AuAg2 (space group C2/m, no. 12) | EAM (force field) | volume: 16.8 Å³ per atom
Rb2KInBr4 (space group P2/m, no. 10) | MACE-MPA-0 (machine-learned potential) | volume: 40.5 Å³ per atom
NbTiRuC (space group P-6m2) | SCAN+rVV10 | volume: 13.0 Å³ per atom
Lu3FeSb (space group Pm-3m, no. 221) | PET-OMat-S (machine-learned potential) | volume: 25.0 Å³ per atom